Computed values

SrPdO3 in Pnma was studied in DFT (r2SCAN), where its density equals 6.45 g/cm³ and its cohesive energy equals 4.53 eV/atom. SnGeTe2 in R3m was studied in hybrid DFT (HSE06), where its calculated least direct gap equals 0.87 eV and its calculated band gap with spin-orbit coupling equals 0.46 eV. LiCa2Mg12Ni4AlO20 in C2/m was studied in r2SCAN+U+rVV10, where its bulk modulus equals 169 GPa. gadolinite (Y2Be2FeSi2O10) was studied in hybrid DFT (HSE06), where its calculated band gap equals 4.07 eV. Within DFT (r2SCAN), SrPb5Be24Hf6O42 in P31m is found to have a shear modulus of 114 GPa and a Young's modulus of 288 GPa. RuAs in Pm-3m was studied in DFT (r2SCAN), where its density equals 10.23 g/cm³, its energy above competing phases equals 412 meV/atom, its cohesive energy equals 4.51 eV/atom and its states at Fermi level equals 1.04 per eV per atom. PbY6Ge2S14 in P3 was studied in DFT (r2SCAN), where its shear modulus equals 31 GPa and its Young's modulus equals 81 GPa. KBa8Cu8P8 in R3m was studied in r2SCAN+rVV10, where its magnetic moment equals 0.00 μB/atom. Within DFT (r2SCAN), the (001) surface of MgTaAl2 in P4/mmm is found to have a surface energy of 0.96 J/m2. K3NaSn2Se in Fd-3m was studied in r2SCAN+rVV10, where its formation energy equals -0.70 eV/atom. RbNaLi6Si8O20 in C2/m was studied in r2SCAN+rVV10, where its formation energy equals -2.82 eV/atom. Within DFT (r2SCAN), the (021) surface of PtAl3 in Cmcm is found to have a surface energy of 1.15 J/m2. ZrAg3 in I4/mmm was studied in DFT (r2SCAN), where its mean energy of a set of vacancies equals 0.98 eV. ScSb5O14 (100) in P-1 (on: cation) was studied in DFT (r2SCAN) (remark: with the H2O split), where its adsorption energy of H2O on a metal or metalloid ion equals -1.44 eV and its adsorption energy of H2O on a metal or metalloid ion less that of NH3 equals 0.15 eV. BaGa2Te4 in Cccm was studied in r2SCAN+rVV10, where its volume equals 34.9 Å³/atom. Within r2SCAN+rVV10, against HSE06's band edges, boron incorporated on the carbon sublattice in 4H-SiC is found to have a defect's acceptor level, above the valence-band top of 0.86 eV, a defect's deepest level, from the nearer band edge of 0.86 eV, a peak energy of the acceptor's emission of 2.07 eV and a defect's classical barrier to capture of 4.81 eV.